When Ga<sub>2</sub>KCsBr<sub>8</sub> [R-3] is calculated with r2SCAN+rVV10, the electron effective mass is 0.56 m_0.
We ran DFT-r2SCAN on Mn<sub>4</sub>TaMg [F-43m] and found that its magnitude of the Mn spin magnetic moment with spin-orbit coupling is 2.63 μB.
We ran DFT-r2SCAN on Ba3PbTa2O9 [P-3m1] and found that its convex hull distance ΔE<sub>hull</sub> is 50 meV/atom, its atomization energy per atom is 6.33 eV atom⁻¹, its density is 7.86 g/cc and its formation enthalpy with spin-orbit coupling is -2.942 eV atom⁻¹.
When GaIr<sub>2</sub>Fe<sub>4</sub>Ge [P-4m2] is calculated with DFT-r2SCAN, the magnetic polarization J is 1.26 T and the electron spin polarisation at ε<sub>F</sub> is -32 %.
When Zr3CSbN [P-3m1] is calculated with DFT-r2SCAN, the energy width ΔE of the hyperbolic window is 0.00 eV and the mean interband ε″ (800–2500 nm) is 42.
We ran DFT-r2SCAN on AuCuTiZr [P4mm] and found that its mean Bader atomic volume of zirconium is 17.9 Å^3, its mean Bader atomic volume of titanium is 12.7 Å^3, its mean Bader atomic volume of copper is 15.4 Å^3 and its mean Bader atomic volume of gold is 22.2 Å^3.
When AuTi<sub>2</sub>Si<sub>2</sub> [P4/mbm] is calculated with DFT-r2SCAN, the DOS at the Fermi level is 0.50 per eV per atom.
We ran DFT-r2SCAN on ZrHf [C2/m] and found that its Hf 5d partial density of states at the Fermi level per eV per Hf atom is 0.60 and its Zr 4d partial density of states at the Fermi level per eV per Zr atom is 0.63.
When Ba2Mg3Sn4 [C2/m] is calculated with DFT-r2SCAN, the plasma frequency ω<sub>p</sub> is 1.91 eV, the rms electron group velocity at E<sub>F</sub> is 3.74 ×10⁵ m/s, the product of resistivity and mean free path is 54.9 ×10⁻¹⁶ Ω m², the smallest intraband plasma frequency is 1.52 eV, the ħω_p (max) is 2.08 eV and the ρ × λ (best axis) is 42.7 ×10⁻¹⁶ Ω m².
We ran r2SCAN with spin–orbit coupling on Bi<sub>2</sub>Mg<sub>2</sub>Ra [P-3m1] and found that its valence-band spin-splitting energy is 0.00 meV, its spin-splitting coefficient α<sub>VB</sub> is 0.00 eV Å, its CB spin splitting is 0.00 meV and its conduction-band spin-splitting constant α is 0.00 eV Å.
When KBaAs [P63/mmc] is calculated with r2SCAN+rVV10 shifted to the HSE06 gap, the refractive index for 589 nm light polarised normal to the c axis is 3.46 and the index of refraction along c at a wavelength of 589 nm is 3.03.
We ran DFT-r2SCAN on Rh<sub>5</sub>NiFe<sub>2</sub> [I4/mmm] and found that its elastic tensor component C<sub>11</sub> is 400 GPa, its elastic tensor component C<sub>12</sub> is 101 GPa, its elastic tensor component C<sub>13</sub> is 187 GPa, its elastic tensor component C<sub>33</sub> is 301 GPa, its elastic tensor component C<sub>44</sub> is 155 GPa and its elastic tensor component C<sub>66</sub> is 68.6 GPa.
We ran DFT-HSE06 on PaMnO<sub>3</sub> [R-3c] and found that its computed direct band gap is 0.86 eV.
We ran DFT-r2SCAN on Au<sub>12</sub>Ag<sub>3</sub>Sc [P4/mmm] and found that its ΔE<sub>f</sub> is -0.19 eV atom⁻¹.
When ZnRh<sub>3</sub>Sr<sub>2</sub>Sb<sub>4</sub> [P-4m2] is calculated with DFT-r2SCAN, the DOS at the Fermi level is 0.44 per eV per atom.
We ran DFT-r2SCAN on Zn<sub>6</sub>Cu<sub>5</sub>Pd [Cmmm] and found that its unscreened free-carrier plasma energy ħω_p is 8.35 eV, its minimum principal-axis bare plasma energy ħω_p,min is 7.91 eV, its lowest bulk plasmon energy is 12.85 eV, its LSPR quality factor −ε′/ε″ (λ = 633 nm) is 6.9, its solar absorptance of an opaque sample is 17 % and its VLT (10 nm film) is 61 %.
When TaLi<sub>3</sub>S<sub>4</sub> [P-43m] is calculated with r2SCAN+rVV10, the ΔE<sub>f</sub> is -1.29 eV atom⁻¹.
We ran r2SCAN+U+rVV10 on ScMnCl<sub>5</sub> [C2/c] and found that its volume per atom is 26.4 Å3/atom.
We ran DFT-r2SCAN on Mg2Rh3In2 [R-3m] and found that its maximum ρλ over the transport axes is 17.2 ×10⁻¹⁶ Ω m².
When AgCuSn2Te4 [Fmm2, orthorhombic] is calculated with r2SCAN+rVV10, the main component V<sub>zz</sub> of the EFG tensor at Ag is -6.67 ×10²¹ V/m², the asymmetry parameter η of the Ag EFG tensor is 0.38, the main component V<sub>zz</sub> of the EFG tensor at Cu is -2.22 ×10²¹ V/m², the asymmetry parameter η of the Cu EFG tensor is 0.63, the Cu quadrupolar coupling constant C<sub>Q</sub> (absolute value) is 11.8 MHz and the highest ν<sub>NQR</sub>(Cu) is 6.29 MHz.
We ran r2SCAN+rVV10 shifted to the HSE06 gap on Fr<sub>2</sub>PoO<sub>3</sub> [P-3] and found that its zero-frequency electronic refractive index is 1.85, its high-frequency relative permittivity is 3.42, its index of refraction n for 589 nm light is 1.89, its long-wavelength birefringence is 0.074, its refractive-index anisotropy at 589 nm is 0.085 and its V<sub>d</sub> is 27.
We ran r2SCAN+rVV10 on Ra2PoF2 [I4/mmm] and found that its electron DOS mass m<sub>de</sub> is 0.20 m_0, its effective density of states in the conduction band at 300 K is 2.3e+18 per cm³, its energy of the next conduction band above the lowest one is 0.98 eV, its hole effective mass is 0.76 m_0, its density-of-states mass m<sub>d</sub>* for holes is 7.5 m_0 and its effective density of states at the valence band edge at 300 K is 5.1e+20 per cm³.
When Au<sub>2</sub>Sr<sub>5</sub> [C2/c] is calculated with DFT-r2SCAN, the ΔE<sub>f</sub> is -0.51 eV atom⁻¹.
We ran DFT-r2SCAN on PdSbS [Pca2<sub>1</sub>] and found that its mean Bader atomic volume of palladium is 17.9 Å^3, its mean Bader atomic volume of antimony is 21.9 Å^3 and its mean Bader atomic volume of sulfur is 21.1 Å^3.
We ran DFT-r2SCAN on InHf<sub>3</sub>C [Cmcm] and found that its real permittivity ε′ at 633 nm is 7.7 and its absorptive part ε<sub>2</sub> of the complex permittivity for 633 nm light is 18.
We ran DFT-r2SCAN on SrZn3Al4 [P4/mmm] and found that its CIE L* is 81, its CIE 1976 a* coordinate is 0.00, its colour coordinate b* is -5 and its CIELAB chroma C* is 5.
When calcite-type AlBO3 [R-3c] is calculated with DFT-r2SCAN, the mean Bader effective charge Q<sub>B</sub> of Al is 2.60 e, the mean Bader effective charge Q<sub>B</sub> of B is 2.43 e and the mean Bader effective charge Q<sub>B</sub> of O is -1.68 e.
We ran r2SCAN+U on IrCrO<sub>4</sub> [Cmmm] and found that its electron occupation of the 3d subshell per chromium atom is 4.0, its Cr 3d-band center vs. E<sub>F</sub> (occupied states) is -2.90 eV, its electron occupation of the 5d subshell per iridium atom is 6.5, its Ir 5d-band center vs. E<sub>F</sub> (occupied states) is -3.87 eV, its electron occupation of the 2p subshell per oxygen atom is 4.9 and its O 2p-band center vs. E<sub>F</sub> (occupied states) is -4.46 eV.
We ran r2SCAN+rVV10 on AgBa<sub>4</sub>I<sub>5</sub> [Immm] and found that its mean Bader effective charge Q<sub>B</sub> of Ag is -1.51 e, its mean Bader effective charge Q<sub>B</sub> of Ba is 1.37 e and its mean Bader effective charge Q<sub>B</sub> of I is -0.80 e.
We ran r2SCAN+U+rVV10 on K3MnCl7 [P4/mbm] and found that its nearest-neighbour bond length d(Mn–Cl) is 2.27 Å and its nearest-neighbour bond length d(K–Cl) is 3.21 Å.
We ran r2SCAN+rVV10 on TmDyCs<sub>2</sub>Se<sub>4</sub> [P2/m] and found that its mean Bader effective charge Q<sub>B</sub> of Cs is 0.77 e, its mean Bader effective charge Q<sub>B</sub> of Dy is 1.90 e, its mean Bader effective charge Q<sub>B</sub> of Tm is 1.92 e and its mean Bader effective charge Q<sub>B</sub> of Se is -1.34 e.
When BiBa<sub>2</sub>At [R-3m] is calculated with r2SCAN+rVV10, the Bi quadrupolar coupling constant C<sub>Q</sub> (absolute value) is 113 MHz, the highest ν<sub>NQR</sub>(Bi) is 18.8 MHz, the main component V<sub>zz</sub> of the EFG tensor at At is -8.61 ×10²¹ V/m² and the asymmetry parameter η of the At EFG tensor is 0.00.